According to unimolecular rate theory on ωB97M(2)//PBE0-D3(BJ), gaseous cyclo[C(CH3)CH2CH2CHCHCH] (10 Pa in N₂ carrier gas at 100 Pa) (remark: the same calculation in ωB97M-V missed its lab check on main-group rates; faster routes may be missing) has a log k upper limit (base 10, k in s⁻¹) for total one-step unimolecular decomposition at 100 °C of -27.6, a log k upper limit (base 10, k in s⁻¹) for total one-step unimolecular decomposition at 200 °C of -18.2, a log k upper limit (base 10, k in s⁻¹) for total one-step unimolecular decomposition at 300 °C of -12.1, a log k upper limit (base 10, k in s⁻¹) for total one-step unimolecular decomposition at 400 °C of -7.7 and a temperature giving an upper bound of 0.01 s⁻¹ on the total first-order rate constant for one-step unimolecular decomposition of 600 °C.
At the GGA-PBEsol level, the band of the bend of SiH bonded to three C (8 modes per cell) at the reacting site after the step Si-H* + MoO2Cl2 → Si-MoO2Cl* + HCl on 4H-SiC(0001) with each surface Si atom singly terminated by hydrogen (lateral cell size 1.0 nm²) (remark: not checked against measurements; the product may have lower forms; less sure, as it couples to atoms that were held) shows an infrared intensity per cell for polarization perpendicular to the surface of 0.4 km/mol.
At the r²SCAN+rVV10 level, the reaction Ru(tmm)(CO)3 → Ru(tmm)(CO)2* + CO* (Ru(tmm)(CO)3 = tricarbonyl(trimethylenemethane)ruthenium) at a full inhibitor layer of hexanethiol (bound by HexSH → C6H13S* + ½ H2; 5.7 per nm²) on clean Ru(0001) surface (lateral cell area: 1.57 nm²) (remark: a spectator ligand has slipped on or left its metal; the inhibitors move aside, over an unknown barrier) shows a net Bader charge of the reacting C atom at the TS of 0.41 e.
At the ωB97M-V//ωB97X-D3(BJ) level, gaseous Si(O)HBr (name: bromohydridooxosilicon) shows an E(anion, optimized) − E(anion, neutral geometry) of -1.15 eV.
At the r2SCAN meta-GGA level, an O atom (bonded to 2 In and 1 Ga at 1.83 to 2.18 Å) in a-InGaZnO₄ at a low density of 5.24 g/cm³ (sample 4, generated by quenching, no defect introduced) (remark: such values missed their lab check; a learned potential made the glass) shows an oxygen-17 quadrupolar coupling C_Q of 5.23 MHz and an electric field gradient asymmetry parameter of 0.06.
According to DFT-LDA, wurtzite AlN co-doped with Be (12.5% of cation sites) and Si (12.5% of cation sites) (σ = 0, single SQS configuration, Al₃₆Be₆Si₆N₄₈) (remark: the same calculation in r2SCAN+rVV10 missed its lab check) has an ε_∞,⊥ of 4.54 and an ε_∞ parallel to c of 4.79.
According to r²SCAN on r²SCAN+rVV10 geometries, an unsupported 2-cation-layer (100) slab cleaved from ferroelectric o-HfO₂ (Pca21) (c as the polar axis, uptake of 2 H₂O per surface in a 25 Å² cell) (remark: the same calculation in r2SCAN+rVV10 missed its lab check) has a specific surface energy (mean of both faces, relative to the crystal and free H2O at 0 K) of -0.10 J/m².
At the r²SCAN+rVV10 level, titanium-deficient F-doped rutile TiO₂ (4 O-site F and 1 Ti vacancy in 16 f.u.) (minimum-energy configuration among those examined, symmetry P1, at zero applied stress) (remark: not checked against measurements) shows a theoretical band gap of 2.37 eV.
According to r²SCAN molecular dynamics, one impact of a neutral 50 eV Ar atom on rearranged NH₂/NH-functionalized a-Si₃N₄ surface (incident along the normal, on a line that passes 1.12 Å from N 4.2 Å below the top and 0.41 Å from Si 5.2 Å below the top, slab at 0 K) (remark: one trajectory, not a mean; a learned potential made the glass) has a maximum recoil energy E_r,max of H slab atoms of 1.33 eV.
According to PBEsol ΔSCF on r²SCAN+rVV10 geometries, an F atom (bonded to Nb; accepting an H bond from O; one of 4 alike) of intact adsorbed NbF5 on low-cristobalite SiO₂ (101) facet terminated by single silanols at 4.9/nm² (adsorbate coverage of 0.61 per nm²) (remark: its lab check passed, but had no case like this) has a F 1s binding energy (referenced to the vacuum level of the adsorbate-free surface, calibrated to one measured line) of 691.43 eV.
According to r2SCAN meta-GGA, the Bᵢ defect in tungsten disilicide (WSi₂) (No. 139) (lowest-energy site, B coordinated by 4 Si and 4 W) has a shortest B-Si interatomic distance of 1.99 angstrom, a shortest B-W interatomic distance of 2.48 angstrom and a separation of the boron atom from the closest ideal B-neighboring silicon lattice site of 1.74 angstrom.
According to ωB97X-D3(BJ), gaseous Ni(PH3) (name: (phosphine)nickel) has a nickel–phosphorus distance of 2.003 angstrom.
At the transition-state theory on rev-vdW-DF2//r²SCAN+rVV10 level, tetrakis(dimethylamido)hafnium adsorbed on a full inhibitor layer of bis(dimethylamino)dimethylsilane (bound by SiMe2(NMe2)2 + H* → SiC4H12N* + C2H7N; 2.0 per nm²) on amorphous TiO2 with 4.1 OH per nm² (1.46 nm² cell, gas at 10 Pa) (remark: not checked against measurements; one patch of a glass that a learned potential made; with estimated vibrations) shows a log10 of the equilibrium fractional coverage of the molecular (non-dissociated) precursor state at 250 °C, ignoring its reactions of -8.8.
According to RPBE//rev-vdW-DF2, HF* → F* + H* on F-precovered Mo(110) (7.1 F atoms/nm²) (simulation cell of 1.12 nm² in the surface plane) (remark: any barrier to entering the layer is left out) has a transition-state energy referenced to the vapor-phase reactant of 0.71 eV.
According to ωB97M-V//r²SCAN+rVV10, the reaction Mg(OCH3)2* → Mg vacancy + Mg(OCH3)2(g) at a top Mg atom (originally bonded to 5 Cl) on MgCl2(10-14) (1.56 nm² cell) (remark: not checked against measurements) has an energy to desorb the etch product of 4.69 eV.
At the transition-state theory on r²SCAN+rVV10 level, the reaction Ru(dmbd)(CO)3 → C9H9O3Ru* + H* (by C-H scission; Ru(dmbd)(CO)3 = tricarbonyl(2,3-dimethylbutadiene)ruthenium) on OH-terminated wz-CoO(0001), 5.7 bridge-bonded OH per nm², a model for cobalt's native oxide (lateral cell area 1.40 nm², under 10 Pa of gas) (remark: this method missed its lab check on sticking probabilities; a lower path may exist; with estimated vibrations) shows a lg(A/s⁻¹) for the forward reaction of the adsorbed reactant, T = 250 °C of 11.8 and a log10 of the first-order rate constant for reaction of the adsorbed species, in s⁻¹, at 250 °C of 2.5.
At the r²SCAN molecular dynamics level, one impact of a neutral 15 eV Ar atom on clean W(110) surface (impact along the surface normal, target point offset 0.1 Å from the center of the largest top-layer opening, initial lateral distances 1.57 and 1.73 Å to top W atoms, substrate temperature 0 K, depths referenced to the highest host atom, positive inward) (remark: one trajectory, not a mean) shows a kinetic energy of the substrate at t = 1.3 fs of 0.00 eV, a kinetic energy of the substrate at t = 8.9 fs of 0.00 eV, a kinetic energy of the substrate at t = 16.6 fs of 0.00 eV, a kinetic energy of the substrate at t = 24.5 fs of 0.01 eV, a kinetic energy of the substrate at t = 33 fs of 0.08 eV and a kinetic energy of the substrate at t = 44.5 fs of 1.42 eV.
At the transition-state theory on ωB97M(2)//PBE0-D3(BJ) level, the gas-phase reaction WO(NMe2)4 → W(O)H(NMe2)3 + MeN=CH2 (remark: not checked against measurements) shows a log10 of the high-pressure-limit unimolecular rate constant k∞ in s⁻¹ at 200 °C of -4.9, a log10 of the high-pressure-limit unimolecular rate constant k∞ in s⁻¹ at 300 °C of -1.9 and a log10 of the high-pressure-limit unimolecular rate constant k∞ in s⁻¹ at 400 °C of 0.3.
At the transition-state theory on r²SCAN+rVV10 level, tricarbonyl(trimethylenemethane)ruthenium adsorbed on a full inhibitor layer of 1,2,4-triazole (bound by triazole → C2H2N3* + ½ H2; 5.6 per nm²) on bare TiN(100) slab (lateral cell area: 1.78 nm²) (remark: not checked against measurements; with estimated vibrations) shows an E_a(molecular desorption, 250 °C) in the Arrhenius rate law of 0.54 eV, a log10 of the frequency factor for molecular desorption in s⁻¹ at 250 °C of 17.6, a 150 °C rate constant for desorption as the intact molecule, as log10(k/s⁻¹) of 11.1 and a 250 °C rate constant for desorption as the intact molecule, as log10(k/s⁻¹) of 12.4.
According to r²SCAN+rVV10, a T-phase (P42/nmc) ZrO₂ (001) film with 6 layers of metal ions and vacuum on both sides (indexed with a = 3.6 Å, b = 3.6 Å, c = 5.2 Å, clean slab biaxially strained by -3%) (remark: this method missed its lab check) has a percent change in the distance between cation planes 1 and 2 with respect to the bulk (counting inward from each surface and averaging the two) of 2.0 %, a percent change in the distance between cation planes 2 and 3 with respect to the bulk (counting inward from each surface and averaging the two) of 0.9 % and a percent change in the distance between cation planes 3 and 4 with respect to the bulk (counting inward from each surface and averaging the two) of 0.6 %.
According to HSE06 hybrid DFT, the Rh_Al defect in α-alumina (No. 167) (M_tot = 2 μ_B at q = +2, M_tot = 1 μ_B at q = +1) has a generalised configuration coordinate offset ΔQ between the +2 and +1 charge states of 1.00 amu^½ Å and a peak atomic displacement for the +2/+1 charge-state pair of 0.11 angstrom.
According to PBEsol ΔSCF on r²SCAN+rVV10 geometries, a C atom (in C11H24N3Zr; bonded to H, 2 C and Zr; one of 5 alike) of reacted ZrCp(NMe2)3 (turned into C11H24N3Zr (with H from the slab, on O)) on Si(100)(2×1) with 0.5 ML OH and 0.5 ML H paired on each dimer, with OH confined to one side of the row (adsorbate coverage of 0.85 per nm²) (remark: its lab check passed, but had no case like this; other products may be lower) has a C 1s binding energy (referenced to the vacuum level of the adsorbate-free surface, calibrated to one measured line) of 289.51 eV.
At the scalar-relativistic CCSD(T) level, an isolated pair of neutral As and Mo atoms (lowest electronic state found, classical scattering by the repulsive part of the potential, by centre-of-mass energy) (remark: not checked against measurements; less sure, as one determinant describes the pair poorly) shows a cross section for momentum transfer at an energy of 100 eV of 4.51 Å², a cross section for momentum transfer at an energy of 300 eV of 2.80 Å² and a cross section for momentum transfer at an energy of 1000 eV of 1.49 Å².
According to ωB97M-V//ωB97X-D3(BJ), electron attachment to an isolated Zr(OH)₂ molecule with dissociation into neutral Zr(OH) and the OH⁻ anion (remark: not checked against measurements; a ground state's spin is unsure) has a minimum energy thermochemically required for the reaction at 0 K of 3.62 eV.